Simulation summary

Within r²SCAN, an O atom (bonded to 1 In, 1 Ga and 1 Zn; 3.21 Å from the defect) at interstitial H (charge +1; as a hydroxyl; nearest metals Zn at 2.4 Å, Ga at 2.6 Å, Ga at 2.6 Å, In at 3.1 Å and Zn at 3.2 Å) in amorphous InGaZnO4 of low density (5.53 g/cm³) (remark: not checked against measurements; a learned potential made the glass; without the cell's charged background, about 0.2 eV higher per unit of positive charge; with the core hole its sign may differ) is found to have an initial-state contribution to the O 1s binding energy shift from the average over O atoms in the defect-free film of 0.01 eV and an initial-state ΔBE(O 1s) vs. the same atom without the defect of 0.09 eV.